Ca2P in I41/amd
functional: HSE06
atomic volume: 34 Å3/atom

V2Ir3Sn in P4/mmm
functional: PBEsol
atomic volume: 15 Å3/atom